Computed values

1. Cu2InAlO4 (space group C2/m): r2SCAN meta-GGA cell length a 14.58 angstrom, b 3.051 angstrom, cell length c 10.73 angstrom
2. (110)-oriented TaPt surface (space group P4/mmm), 5.9 Å film: DFT-LDA vacuum work function 4.5 eV
3. Ti5Rh4Pd (space group P4/mmm): PET-MAD-S 1.6 (machine-learned potential) bulk modulus K 159 GPa
4. Rb2OsF6 (space group Fm-3m), (111) surface, 14.9 Å film: r2SCAN meta-GGA (remark: doubtful: the run may have ended in a false, metastable or unconverged electronic or spin state) vacuum work function 3.9 eV
5. (101)-oriented Ta5W4Zn surface (space group P4/mmm), 12.7 Å film: HSE06 hybrid DFT vacuum work function 3.9 eV
6. La2Cu2O5 (space group Pbam), (010) surface, 10.4 Å film: r2SCAN+D3(BJ) vacuum work function 4.1 eV
7. (11-20)-oriented HgSnSe surface (space group P3m1), 6.2 Å film: DFT (PBEsol) valence band maximum below the vacuum level 4.2 eV
8. (110)-oriented Ti3Pt5 surface (space group P4/mmm), 11.7 Å film: DFT (PBEsol) vacuum work function 4.7 eV
9. NbSe5, Br_Se center (next to 1 Nb and 2 Se) in a sheet, 1 in 30: HSEsol vacuum work function 4.3 eV
10. Ba3Ca, (110) film, about 14 Å thick: r2SCAN meta-GGA calculated E_gap 0.0 eV
11. Fe7Ir (space group I4/mmm): r2SCAN meta-GGA cell length a 4.119 angstrom, cell length c 11.54 angstrom, density 9.886 g/cm^3, mean nearest-neighbour (NN) spacing 2.495 angstrom, minimum distance between any two atoms 2.482 angstrom
12. Co2Pt2NiAl, (110) film, about 8 Å thick: PBEsol+DMFT calculated E_gap 0.0 eV
13. Na4NiTeO6 (space group P-1), neutral V_Na center (site 1 of 5), 48-atom cell: r2SCAN+rVV10 total spin moment ms of the cell 7 μB, largest on-site spin moment 1.660 μB
14. Pd2AuZn (space group P4/mmm): DFT (PBEsol) volume per atom 15 Å^3/atom
15. MgSc14Hf (space group P4/mmm), neutral V_Sc center (site 4 of 5), 32-atom cell: r2SCAN meta-GGA average outward breathing displacement of the defect's nearest neighbours 0.005 angstrom, maximum host-atom displacement 0.107 angstrom
16. Mo3VS4Te4 (space group Imm2), neutral v_Te center (next to 1 Mo and 2 V), 24-atom cell, from the pure elements: DFT-LDA (remark: doubtful: it includes the strain energy of another functional's geometry) energy of formation 2.5 eV